First-principles data

Within r2SCAN ΔSCF on r2SCAN+rVV10 geometries, a surface Al atom (bonded to 5 O; 1.8 Å below the surface's top heavy atom; one of 5 alike) of hydroxylated α-Al2O3(1-102), with 4.1 terminal OH and 4.1 bridging OH per nm² is found to have a ΔEB(Al 2p3/2) relative to the substrate line of 0.47 eV, a ΔBE_initial(Al 2p3/2) vs. substrate peak of 0.26 eV and a final-state component of the Al 2p3/2 CLS (referenced to the substrate line) of 0.21 eV. Within HSE06 ΔSCF on r2SCAN+rVV10 geometries, an Al atom (in C2H6Al; bonded to 2 C, and to 2 F of the surface) of reacted AlMe2Cl (split into C2H6Al (on Al and F) and Cl (on Al)) on F/AlN(0001) at θ = 0.75 F per surface Al (coverage 1.00 per nm²) (remark: not checked against measurements; the slab has an unscreened polarization field; other products may be lower) is found to have a ΔBE(Al 2p3/2) vs. Al bonded to 2 C and Cl in AlMe2Cl(g) of 1.08 eV. A surface Al atom (bonded to 6 Ru and 3 Al, and to Cl of the adsorbate; level with the adsorbate-free surface's top heavy atom) beside reacted WOCl4 (split into Cl3OW (on Al and Ru) and Cl (on Al and Ru)) on clean RuAl(110) slab (coverage 1.00 per nm²) was studied in RPBE ΔSCF on r2SCAN+rVV10 geometries (remark: its lab check passed, but had no case like this; other products may be lower), where its ΔEB(Al 2p3/2) relative to the substrate line equals 0.56 eV. A surface Al atom (bonded to 6 Ni and 4 Al, and to Br of the adsorbate; level with the adsorbate-free surface's top heavy atom) beside adsorbed atomic Br on clean NiAl(110) slab (coverage 1.08 per nm²) was studied in PBEsol ΔSCF on r2SCAN+rVV10 geometries (remark: its lab check passed, but had no case like this), where its ΔEB(Al 2p3/2) relative to the substrate line equals 0.38 eV. An Al atom (bonded to 3 F, and to O of the surface) of intact adsorbed AlF3 on (101)-oriented α-cristobalite SiO2 with a single-silanol surface concentration of 4.9 × 10¹⁴ cm⁻² (coverage 0.61 per nm²) was studied in HSE06 ΔSCF on r2SCAN+rVV10 geometries (remark: not checked against measurements), where its shift in Al 2p3/2 core ionisation energy relative to aluminum attached to 3 F in AlF3 gas equals -2.40 eV.